| Compound | Symmetry | Case | Theory | Remark | Result |
|---|---|---|---|---|---|
| In3GaP3As | Amm2 | +3% biaxial strain in (001), no Poisson relaxation | DD-r²SCANH | - | calculated minimum direct band gap 0.872 eV |
| CuCrSe2 | R3m | at 5 GPa | r²SCAN+rVV10 | - | calculated VBM–CBM gap 0.00 eV |
| elpasolite Rb2KGaF6 | Fm-3m | - | HSE06 | - | volume per atom 17.5 A^3/atom |
| BaTiAs2O8 | C2/m | - | r2SCAN | - | E_f -2.29 eV/atom |
| orthorhombic LaTaO4 | - | - | HSE06 | - | calculated VBM–CBM gap 4.94 eV |
| TaRhCu4 | F-43m | - | PET-OMat-S (machine-learned potential) | without LO-TO splitting | maximum zone-center phonon frequency (no LO-TO splitting) 383 cm-1 |
| InSbS4 | P2/m | -1% uniaxial strain along [010] | HSE06+D3 | - | longest In bond length in the first coordination shell 2.646 Å; mean ε_trans 0.253 % |
| SrCu2Cd | R-3m | - | N12 | - | volume per atom 22.4 A^3/atom |
| Cd5NiO6 | C2/m | - | HISS | - | volume per atom 12.2 A^3/atom |
| Ruddlesden–Popper Sr3Ti2O7 | I4/mmm | -0.8% biaxial strain in the (001) plane | r2SCAN | - | E(ε) − E(0) 1.665 meV/atom; mean biaxial stress (tension positive) -2.626 GPa |
| CaPdNiP2 | I-4m2 | - | r2SCAN | - | ρλ along the c-axis 9.388 10⁻¹⁶ Ω m² |
| Pb2CdSeTe2 | Imm2 | - | HSE06 | - | E_f -0.47 eV/atom |
| zincblende CdS | - | applied [110]–[001] shear of +3% | PET-OMat-S (machine-learned potential) | - | E(ε) − E(0) 1.954 meV/atom; shearing stress (τ) 0.788 GPa |
| Zn2GaNO2 | Cmc21 | - | PBEsol | - | softest optical mode frequency at q = 0 (negative if unstable) 102.4 cm-1 |
| LaPdAuAg | R3m | - | r2SCAN | - | volume per atom 22.3 A^3/atom |
| LaTaNbIr2 | I-4m2 | - | HSE06 | - | volume per atom 21.1 A^3/atom |